First-principles data

HfFe2 in Fd-3m, cubic, ++−− spin pattern | DFT-PBEsol | DOS near E_F (about ±0.2 eV) 1.518 states/eV per atom | highest spin moment of any atom 0.782 μ_B | ΔE vs. the FM-start solution 111.8 meV per Fe atom
Ba2BiI in R-3m | DFT-PBEsol | Debye temperature from elastic constants 136.3 K
Hf4MnCu in P4/mmm, +1% uniaxial strain along [100], other dimensions held | PET-OMat-S (machine-learned potential) | E_strain 1.105 meV per atom | uniaxial stress σ (positive in tension) 1.959 GPa
MgV2O5 in Cmcm, orthorhombic, pressurized to 9 GPa | DFT-PBEsol | magnetic moment 0.2 μB per atom
FrMnBi in P4/nmm, tetragonal, in the FrMnSb lattice | DFT-PBEsol | calculated electronic band gap 0.3 eV
Ag7Cu in Fm-3m | WC | calculated electronic band gap 0.0 eV
LiVPtZn in F-43m, cubic, in the LiNbPtZn lattice | PBEsol+DMFT | maximum long-time d-shell magnetic moment in the paramagnetic phase 0.577 μ_B | largest instantaneous d-shell magnetic moment 2.275 μ_B | ratio of the quasiparticle effective mass to the band mass 1.473
ReNiSn in P-43m, cubic, pressurized to 20 GPa | DFT-r2SCAN | atomic volume 15 A^3/atom
Pt2Si3 in P63/mmc, hexagonal, uniaxial strain ∥ [11-20]: +1% | DFT-r2SCAN | atomic volume 16 A^3/atom
TiNbSi4 in F222, orthorhombic | DFT (LDA) | DOS near E_F (about ±0.2 eV) 0.264 states/eV per atom
TiTe3 in P21/m, monoclinic, uniaxial strain ∥ [100]: -1.5% | r2SCAN+D3(BJ) | atomic volume 27 A^3/atom
AsTe2 in C2/m, monoclinic | HSE06+D3 | calculated direct band gap 0.481 eV
Cu2Pt in P-3m1, trigonal | DFT-PBEsol | atomic volume 13 A^3/atom
Mg4ZnSSe4 in P1, triclinic, uniaxial strain ∥ [001]: -1% | BLYP | harmonic average of the effective mass of holes over crystal directions 0.598 m0
Li3PO4 in I-42m, tetragonal | DFT-PBEsol (remark: doubtful) | harmonic average of the effective mass of holes over crystal directions 6.821 m0
HfZrSn2O8 in Pm, monoclinic | DFT-PBEsol | formation energy from the elements -2.6 eV atom⁻¹
Cu4Si in I4/m, tetragonal, uniaxial strain ∥ [110]: -0.5% | rVV10 | DOS near E_F (about ±0.2 eV) 0.257 states/eV per atom
C7H5Br2NO2 in P-1, triclinic, pressurized to 2 GPa | r2SCAN+D3(BJ)-ATM (remark: doubtful) | conduction-band effective mass 4.91 m0
Co4AgCu in Amm2, orthorhombic | WC | magnetic moment 1.1 μB per atom
Cs2KRbMg2Cd2Sb4 in Fmm2, orthorhombic, uniaxial strain ∥ [100]: +1.2% | DFT-PBEsol (remark: doubtful: the gap is so narrow that the bands may be inverted) | harmonic average of the effective mass of holes over crystal directions 0.366 m0
Ca4P2BrI in R-3m, rhombohedral | r2SCAN+rVV10 | atomic volume 28 A^3/atom
Zr4Ru2NiGa in R-3m | DFT-PBEsol | atomic volume 17 A^3/atom
CV2 in P-3m1 | DFT-r2SCAN | lattice parameter along the a axis 2.877 Å | c lattice constant 4.502 Å | ρ_calc 5.861 g/cm^3 | mean NN distance 2.017 Å; vs experiment: a = 2.9, c = 4.587 Å (Mo2C type), density = 5.75 g/cm³ (Mo2C type, x-ray)
GaB4N3P2 in R3m, rhombohedral | SCAN (remark: doubtful: it includes the strain energy of another functional's geometry) | formation energy from the elements -0.4 eV atom⁻¹